DFT results

HgAl2S4 (I-4) by r2SCAN -> powder d 12.9 pm/V, largest d with pump and harmonic polarised alike 17.7 pm/V, Miller ratio 0.167 pm/V
trigonal O2SSr2TeZn2 (P3m1) by r2SCAN -> powder d 4.21 pm/V, largest d with pump and harmonic polarised alike 5.61 pm/V, Miller ratio 0.067 pm/V
Bi2MoO6 (Pca21) by r2SCAN -> powder d 7.09 pm/V, largest d with pump and harmonic polarised alike 8.73 pm/V, Miller ratio 0.063 pm/V
rhombohedral As2CaIn2O7 (R32) by r2SCAN -> powder d 1.99 pm/V, largest d with pump and harmonic polarised alike 2.89 pm/V, Miller ratio 0.172 pm/V
tetragonal GaMoO6Sc (P42nm) by r2SCAN -> powder d 6.89 pm/V, largest d with pump and harmonic polarised alike 8.55 pm/V, Miller ratio 0.067 pm/V
orthorhombic O7STe2 (Pmn21) by r2SCAN -> powder d 2.91 pm/V, largest d with pump and harmonic polarised alike 4.86 pm/V, Miller ratio 0.127 pm/V
tetragonal ordered Sr0.5Ca0.5TiN2 (P4mm) by r2SCAN -> powder d 4.12 pm/V, largest d with pump and harmonic polarised alike 4.87 pm/V, Miller ratio 0.016 pm/V
Pr4NS3Cl3 (P63mc) by r2SCAN -> powder d 5.90 pm/V, largest d with pump and harmonic polarised alike 14.4 pm/V, Miller ratio 0.076 pm/V
rhombohedral Ca2LaNbO6 (R3) by r2SCAN -> powder d 4.09 pm/V, largest d with pump and harmonic polarised alike 7.57 pm/V, Miller ratio 0.131 pm/V
monoclinic ordered In0.25Ga0.75N (Cm) by r2SCAN -> powder d 3.32 pm/V, largest d with pump and harmonic polarised alike 5.55 pm/V, Miller ratio 0.026 pm/V
monoclinic NaBe2(BO3)F2 (sodium beryllium borate fluoride) (C2) by r2SCAN -> powder d 0.40 pm/V, largest d with pump and harmonic polarised alike 0.58 pm/V, Miller ratio 0.276 pm/V
Ga2GeS (I-42d) by r2SCAN -> powder d 88.4 pm/V, largest d with pump and harmonic polarised alike 121 pm/V, Miller ratio 0.086 pm/V
La3AgSnS7 (P63) by r2SCAN -> powder d 5.87 pm/V, largest d with pump and harmonic polarised alike 6.60 pm/V, Miller ratio 0.030 pm/V
hexagonal Rb2S2 (dirubidium disulfide) (P-62m) by r2SCAN -> powder d 0.17 pm/V, largest d with pump and harmonic polarised alike 0.25 pm/V, Miller ratio 0.022 pm/V
rhombohedral ordered MgSe0.75S0.25 (R3m) by r2SCAN -> powder d 2.36 pm/V, largest d with pump and harmonic polarised alike 3.25 pm/V, Miller ratio 0.076 pm/V
orthorhombic CaO6SnTi2 (Amm2) by r2SCAN -> powder d 22.6 pm/V, largest d with pump and harmonic polarised alike 27.2 pm/V, Miller ratio 0.336 pm/V